Computed values

harmonic transition-state theory on RPBE//rev-vdW-DF2 gives cleavage of iodine from surface-bound NiI2, with NiI and I both staying adsorbed, on NiSi2(111) terminated by silicon a decadic logarithm of the forward rate coefficient in s⁻¹ at 200 °C of 10.5, a decadic logarithm of the forward rate coefficient in s⁻¹ at 300 °C of 10.8, a decadic logarithm of the forward rate coefficient in s⁻¹ at 400 °C of 11.1 and a log10(k_rev/s⁻¹) at 300 °C, per site at unit coverages of 6.6.
ωB97M-V/SMD//B3LYP-D4 with 12 explicit outer waters predicts that [Zr(C2H3O2)(OH)3(H2O)2] = [Zr(C2H3O2)(OH)4(H2O)]⁻ + H⁺ in aqueous solution (ligand, in any protonation state: acetate) (remark: this method missed its lab check; the method's mean absolute error on like measurements is 1.6 log units) has a pK_a at 25 °C of 7.2 and a standard molar Gibbs energy of reaction at 25 °C of 41.2 kJ mol⁻¹.
HSE06 on r2SCAN geometries predicts that an O atom (bonded to 3 Ga; 3.36 Å from the defect) at an O vacancy holding one H (charge -1; as H on metal; the missing O was bonded to 1 In and 2 Ga; nearest metals Ga at 1.5 Å, In at 1.6 Å, Ga at 2.3 Å, Ga at 3.3 Å and Zn at 3.6 Å) in amorphous 1:4:1 indium-gallium-zinc oxide (remark: such values missed their lab check; a learned potential made the glass; metals trap two of the electrons, and in HSE06 such forms are almost never as stable as charge +1) has a NQCC C_Q for ¹⁷O of 5.55 MHz.
DFT-HSE06 gives a V_Si defect near SiO2-covered Si(001) (model 3) (site coordinated to 4 Si in the Si layer, 2.0 Å from interface 2, Fermi level at the top of the Si valence band, with respect to elemental Si) (remark: one site in one model; not checked against measurements) a formation energy, charge state +1 of 3.79 eV.